{"compound": "InGaZnO4 quenched into the amorphous state at 3 K ps⁻¹", "system": "In atom (neighbours O at 2.05, 2.09, 2.12, 2.21, 2.40 and 2.42 Å; nearest metal Zn at 3.12 Å; 3.22 Å from the defect) at interstitial H (charge 0; as H on metal; nearest metals Zn at 1.8 Å, Ga at 2.2 Å, Zn at 2.4 Å, Zn at 2.6 Å and Ga at 2.7 Å)", "method": "r²SCAN", "remark": "a learned potential made the glass; this form is never the stable one in HSE06", "local s spin magnetization inside the PAW sphere [electrons]": -0.001, "atomic p spin population (PAW sphere) [electrons]": -0.001, "d-orbital spin population in the atom's PAW sphere [electrons]": 0.000}